[rev-vdW-DF2] InSbO₃ [R-3], two-dimensional crystal, 2-layer slab: hole conductivity effective mass (directional harmonic mean) = 1.908 mₑ
[DFT-LDA] cesium lithium iron sulfide (CsLiFeS₂) [Cmme], S-site Br (Br_{S}), 1 of 12 replaced (remark: doubtful: it includes the strain energy of another functional's geometry): energy of substitution = 0.5 eV